Sr₇Pd₂Ag₂ (Imm2), neutral Sr monovacancy (V_Sr) (next to 3 Ag and 2 Pd), 33-atom cell, from the pure elements by r²SCAN (remark: doubtful: a label or description may not fit the structure that was computed) -> defect formation energy 1.19 eV
Sc4NiCu3 (P4/mmm), (110) surface, 6.7 Å film by HISS (remark: doubtful: it includes the strain energy of another functional's geometry) -> surface energy 1.41 J/m2
NaAuO₂(100) surface (Cmcm), 3.6 Å film by LDA (remark: doubtful: it includes the strain energy of another functional's geometry) -> surface energy 0.31 J/m2
TaTi₃C₄ (Cmmm), Hf atom occupying a Ti lattice site (Hf_Ti) (site 1 of 2), 1 in 12 by r²SCAN -> density of states within about 0.4 eV of the Fermi level 0.228 states/eV per atom
Zr₆SiSb₂(101̄0) surface (P6̄2m), 19.5 Å film by optPBE-vdW (remark: doubtful: it includes the strain energy of another functional's geometry) -> surface energy 1.51 J/m2
FrTlCl₃(110) surface (Fm3̄m), 15.6 Å film by HSE -> mean distance to the nearest neighbour 2.851 Å, distance between the film's outermost nuclei 14.95 Å, shortest distance between two atoms 2.502 Å
MgGa₂SiN₄ (I4̄2m), Cd atom occupying a Ga lattice site (Cd_Ga), 1 in 10 by GGA-PBEsol -> calculated widest gap near the Fermi level 2.406 eV, calculated gap between filled and empty levels 0.051 eV
Fe₂Pd₃Ni(100) surface (C2/m), 15.8 Å film by GGA-PBEsol -> surface energy 2.10 J/m2